First-principles data

Task: estimate the r2SCAN+rVV10 with HSE06 band edges result for P6/mmm CoSn(10-10) on P-4m2 AlGaAs2(001) [zincblende (100)] (remark: this method failed a lab check: a barrier's change between two metals on one substrate).
Answer: electron barrier 1.18 eV and hole barrier 0.57 eV

Task: estimate the r2SCAN+rVV10 with HSE06 band edges result for the ScPd3(111)/SiO2(101) (P41212) contact (remark: this method failed a lab check: a barrier's change between two metals on one substrate).
Answer: electron barrier 3.14 eV and hole barrier 4.42 eV

Task: estimate the r2SCAN with HSE06 band edges result for a crystalline HfMoC2 electrode on a-Al2O3 (remark: a learned potential made the glass; doubtful).
Answer: hole barrier 4.367 eV

Q: What does a dielectric-dependent hybrid with spin–orbit coupling give for LaScO3/PbZrO3 on PbSnO3(001)?
A: The hole barrier from the first layer into the second is -0.851 eV, the calculated first layer's gap is 6.150 eV and the calculated second layer's gap is 3.475 eV.

Task: estimate the r²SCAN result for InAlP2(110) covered by Pb.
Answer: interface energy 0.61 J/m²

Q: What does r2SCAN with HSE06 band edges give for AlGaN2(000-1) covered by ScGa2 (remark: this method failed its lab check)?
A: The electron barrier is 1.38 eV and the hole barrier is 2.81 eV.

Task: estimate the r²SCAN result for O-terminated diamond(100) covered by Mo2B.
Answer: interface energy -0.93 J/m²

Q: What does r2SCAN+rVV10 give for a film of LaSe(100) on BaSiF6(10-10) (remark: this method failed a lab check: work of separation)?
A: The work of separation is 0.32 J/m².